Calculated properties

1.5×10²¹ cm⁻³ N-doped Si$_{3}$Ge (P-4m2 host, Si-site dopant fraction 4.17%), ordered alloy, periodic array of neutral dopants, site beside 4 Si, at the undoped r2SCAN lattice, site symmetry m, no spin-orbit coupling | HSE06 on r²SCAN geometries (remark: not checked against measurements; another form is close in energy, and other methods may prefer it; one dopant per cell can't show mixed charge states) | number of free carriers per dopant atom in the host bands: 0.00
ZnO:Mg (P6_3mc, N_Mg = 5.9×10²⁰ cm⁻³, substitutional on 1.39% of the Zn sublattice), periodic array of neutral dopants, at the undoped r2SCAN lattice, no spin-orbit coupling | TASK on r²SCAN geometries (remark: not checked against measurements) | number of free carriers per dopant atom in the host bands: 0.00
In$_{2}$O$_{3}$ (space group Ia-3) with 6.25% of the In atoms replaced by Sc (1.9×10²¹ cm⁻³), periodic array of neutral dopants, site beside 6 O, at the undoped r2SCAN lattice, site symmetry 2, no spin-orbit coupling | HSE06 on r²SCAN geometries (remark: not checked against measurements; another form is close in energy, and other methods may prefer it) | number of free carriers per dopant atom in the host bands: 0.00 | computed HOMO–LUMO gap of the doped supercell over the sampled k-points: 2.743 eV
cubic SiC (3C, F-43m) with 3.12% of the carbon atoms replaced by indium (1.5×10²¹ cm⁻³), periodic array of neutral dopants, at the undoped r2SCAN lattice, no spin-orbit coupling | LAK on r²SCAN geometries (remark: not checked against measurements; one dopant per cell can't show mixed charge states) | number of free carriers per dopant atom in the host bands: 0.00
Sn-doped 3C-SiC (F-43m, 4.5×10²⁰ cm⁻³, 0.926% of Si sites substituted), periodic array of neutral dopants, at the undoped r2SCAN lattice, no spin-orbit coupling | LAK on r²SCAN geometries (remark: not checked against measurements) | number of free carriers per dopant atom in the host bands: 0.00
β-Ga$_{2}$O$_{3}$ (space group C2/m) doped with 3.2×10²¹ cm⁻³ Mo (8.33% substitution on the Ga sublattice), periodic array of neutral dopants, site beside 6 O, at the undoped r2SCAN lattice, no spin-orbit coupling | TASK on r²SCAN geometries (remark: not checked against measurements; one dopant per cell can't show mixed charge states) | number of free carriers per dopant atom in the host bands: 0.00
4H-SiC (P63mc) doped with tin to 1.0×10²¹ cm⁻³ (2.08% of the carbon sites), periodic array of neutral dopants, site beside 4 Si (hexagonal), at the undoped r2SCAN lattice, site symmetry 3m, no spin-orbit coupling | r2SCAN meta-GGA (remark: not checked against measurements; another form is close in energy, and other methods may prefer it) | number of free carriers per dopant atom in the host bands: 0.00
4H-SiC (P63mc) doped with germanium to 3.0×10²¹ cm⁻³ (6.25% of the silicon sites), periodic array of neutral dopants, site beside 4 C (hexagonal), at the undoped r2SCAN lattice, site symmetry 3m, no spin-orbit coupling | LAK on r²SCAN geometries (remark: not checked against measurements; another form is close in energy, and other methods may prefer it) | number of free carriers per dopant atom in the host bands: 0.00
SiGe (F-43m) with C on 3.7% of the Ge sites (8.7×10²⁰ cm⁻³), ordered alloy, periodic array of neutral dopants, at the undoped r2SCAN lattice, no spin-orbit coupling | HSE06 on r²SCAN geometries (remark: not checked against measurements) | number of free carriers per dopant atom in the host bands: 0.00 | computed host E$_{g}$ without dopants: 1.100 eV
N-substituted SiGe (F-43m, 3.12% N occupancy on the Ge site, 7.3×10²⁰ cm⁻³), ordered alloy, periodic array of neutral dopants, at the undoped r2SCAN lattice, site symmetry 3m, no spin-orbit coupling | r2SCAN meta-GGA (remark: not checked against measurements; one dopant per cell can't show mixed charge states) | number of free carriers per dopant atom in the host bands: 0.00
P63mc phase of ZnO incorporating 1.2×10²¹ Mg atoms per cm³ in place of 2.78% of its Zn atoms, periodic array of neutral dopants, at the undoped r2SCAN lattice, no spin-orbit coupling | HSE06 on r²SCAN geometries (remark: not checked against measurements) | number of free carriers per dopant atom in the host bands: 0.00 | computed host E$_{g}$ without dopants: 2.514 eV | computed HOMO–LUMO gap of the doped supercell over the sampled k-points: 2.575 eV
3C-SiC (F-43m) with Ge on 3.12% of the Si sites (1.5×10²¹ cm⁻³), periodic array of neutral dopants, at the undoped r2SCAN lattice, no spin-orbit coupling | r2SCAN meta-GGA (remark: not checked against measurements) | number of free carriers per dopant atom in the host bands: 0.00
diamond-structure Ge (Fd-3m) in which Si replaces 1.85% of the atoms (N_Si = 8.1×10²⁰ cm⁻³), periodic array of neutral dopants, at the undoped r2SCAN lattice, no spin-orbit coupling, conduction band edge taken at L | HSE06 on r²SCAN geometries (remark: not checked against measurements) | number of free carriers per dopant atom in the host bands: 0.00 | computed HOMO–LUMO gap of the doped supercell over the sampled k-points: 0.750 eV
β-Ga2O3 (C2/m) with Al on 1.67% of the Ga sites (6.3×10²⁰ cm⁻³), periodic array of neutral dopants, site beside 6 O, at the undoped r2SCAN lattice, site symmetry m, no spin-orbit coupling | TASK on r²SCAN geometries (remark: not checked against measurements; another form is close in energy, and other methods may prefer it) | number of free carriers per dopant atom in the host bands: 0.00
SiGe (F-43m) with 6.25% of the Si atoms replaced by Sn (1.5×10²¹ cm⁻³), ordered alloy, periodic array of neutral dopants, at the undoped r2SCAN lattice, no spin-orbit coupling | HSE06 on r²SCAN geometries (remark: not checked against measurements) | number of free carriers per dopant atom in the host bands: 0.00 | computed host E$_{g}$ without dopants: 1.091 eV | computed HOMO–LUMO gap of the doped supercell over the sampled k-points: 1.029 eV
4H-SiC (P63mc) doped with germanium to 1.3×10²¹ cm⁻³ (2.78% of the carbon sites), periodic array of neutral dopants, site beside 4 Si (quasi-cubic), at the undoped r2SCAN lattice, site symmetry 3m, no spin-orbit coupling | r2SCAN meta-GGA (remark: not checked against measurements; another form is close in energy, and other methods may prefer it) | number of free carriers per dopant atom in the host bands: 0.00
SnO2 (P42/mnm) with Bi on 2.08% of the Sn sites (5.7×10²⁰ cm⁻³), periodic array of neutral dopants, at the undoped r2SCAN lattice, no spin-orbit coupling | LAK on r²SCAN geometries (remark: not checked against measurements; one dopant per cell can't show mixed charge states) | number of free carriers per dopant atom in the host bands: 0.00
β-Ga$_{2}$O$_{3}$ (space group C2/m) doped with 1.6×10²¹ cm⁻³ Tl (4.17% substitution on the Ga sublattice), periodic array of neutral dopants, site beside 6 O, at the undoped r2SCAN lattice, site symmetry m, no spin-orbit coupling | TASK on r²SCAN geometries (remark: not checked against measurements) | number of free carriers per dopant atom in the host bands: 0.00
β-Ga$_{2}$O$_{3}$ (space group C2/m) doped with 1.6×10²¹ cm⁻³ Al (4.17% substitution on the Ga sublattice), periodic array of neutral dopants, site beside 6 O, at the undoped r2SCAN lattice, site symmetry m, no spin-orbit coupling | TASK on r²SCAN geometries (remark: not checked against measurements; another form is close in energy, and other methods may prefer it) | number of free carriers per dopant atom in the host bands: 0.00
Hf-substituted SnO$_{2}$ (P42/mnm, Sn-site dopant fraction x = 6.25%, N_Hf = 1.7×10²¹ cm⁻³), periodic array of neutral dopants, at the undoped r2SCAN lattice, no spin-orbit coupling | r2SCAN meta-GGA (remark: not checked against measurements) | number of free carriers per dopant atom in the host bands: 0.00
β-Ga2O3 (C2/m) with Tl on 8.33% of the Ga sites (3.2×10²¹ cm⁻³), periodic array of neutral dopants, site beside 6 O, at the undoped r2SCAN lattice, site symmetry m, no spin-orbit coupling | HSE06 on r²SCAN geometries (remark: not checked against measurements) | number of free carriers per dopant atom in the host bands: 0.00 | computed host E$_{g}$ without dopants: 4.151 eV | computed HOMO–LUMO gap of the doped supercell over the sampled k-points: 3.791 eV
Si (Fd-3m) with Sn on 1.85% of the Si sites (9.2×10²⁰ cm⁻³), periodic array of neutral dopants, at the undoped r2SCAN lattice, no spin-orbit coupling | TASK on r²SCAN geometries (remark: not checked against measurements) | number of free carriers per dopant atom in the host bands: 0.00
Pb-substituted SiGe (F-43m, 3.12% Pb occupancy on the Si site, 7.3×10²⁰ cm⁻³), ordered alloy, periodic array of neutral dopants, at the undoped r2SCAN lattice, no spin-orbit coupling | HSE06 on r²SCAN geometries (remark: not checked against measurements) | number of free carriers per dopant atom in the host bands: 0.00 | computed host E$_{g}$ without dopants: 1.091 eV | computed HOMO–LUMO gap of the doped supercell over the sampled k-points: 1.021 eV
4H-SiC (P63mc) doped with germanium to 3.0×10²¹ cm⁻³ (6.25% of the carbon sites), periodic array of neutral dopants, site beside 4 Si (hexagonal), at the undoped r2SCAN lattice, site symmetry 3m, no spin-orbit coupling | TASK on r²SCAN geometries (remark: not checked against measurements; another form is close in energy, and other methods may prefer it) | number of free carriers per dopant atom in the host bands: 0.00
β-Ga$_{2}$O$_{3}$ (space group C2/m) doped with 1.6×10²¹ cm⁻³ B (4.17% substitution on the Ga sublattice), periodic array of neutral dopants, site beside 4 O, at the undoped r2SCAN lattice, site symmetry m, no spin-orbit coupling | TASK on r²SCAN geometries (remark: not checked against measurements; another form is close in energy, and other methods may prefer it) | number of free carriers per dopant atom in the host bands: 0.00
SiGe (F-43m) with N on 3.7% of the Ge sites (8.7×10²⁰ cm⁻³), ordered alloy, periodic array of neutral dopants, at the undoped r2SCAN lattice, site symmetry 3m, no spin-orbit coupling | LAK on r²SCAN geometries (remark: not checked against measurements; another form is close in energy, and other methods may prefer it; one dopant per cell can't show mixed charge states) | number of free carriers per dopant atom in the host bands: 0.00
diamond-structure Ge (Fd-3m) in which C replaces 1.56% of the atoms (N_C = 6.8×10²⁰ cm⁻³), periodic array of neutral dopants, at the undoped r2SCAN lattice, no spin-orbit coupling, conduction band edge taken at L | TASK on r²SCAN geometries (remark: not checked against measurements) | number of free carriers per dopant atom in the host bands: 0.00
3C-SiC (F-43m) with N on 6.25% of the Si sites (3.0×10²¹ cm⁻³), periodic array of neutral dopants, at the undoped r2SCAN lattice, site symmetry 3m, no spin-orbit coupling | HSE06 on r²SCAN geometries (remark: not checked against measurements; one dopant per cell can't show mixed charge states) | number of free carriers per dopant atom in the host bands: 0.00
N-substituted SiGe (F-43m, 3.12% N occupancy on the Si site, 7.3×10²⁰ cm⁻³), ordered alloy, periodic array of neutral dopants, at the undoped r2SCAN lattice, no spin-orbit coupling | HSE06 on r²SCAN geometries (remark: not checked against measurements; one dopant per cell can't show mixed charge states) | number of free carriers per dopant atom in the host bands: 0.00
Ge-doped 3C-SiC (F-43m, 7.6×10²⁰ cm⁻³, 1.56% of Si sites substituted), periodic array of neutral dopants, at the undoped r2SCAN lattice, no spin-orbit coupling | r2SCAN meta-GGA (remark: not checked against measurements) | number of free carriers per dopant atom in the host bands: 0.00
β-Ga$_{2}$O$_{3}$ (space group C2/m) doped with 3.2×10²¹ cm⁻³ Sb (8.33% substitution on the Ga sublattice), periodic array of neutral dopants, site beside 6 O, at the undoped r2SCAN lattice, site symmetry m, no spin-orbit coupling | TASK on r²SCAN geometries (remark: not checked against measurements; one dopant per cell can't show mixed charge states) | number of free carriers per dopant atom in the host bands: 0.00
P63mc phase of GaN incorporating 2.7×10²¹ Si atoms per cm³ in place of 6.25% of its N atoms, periodic array of neutral dopants, at the undoped r2SCAN lattice, no spin-orbit coupling | r2SCAN meta-GGA (remark: not checked against measurements; one dopant per cell can't show mixed charge states) | number of free carriers per dopant atom in the host bands: 0.00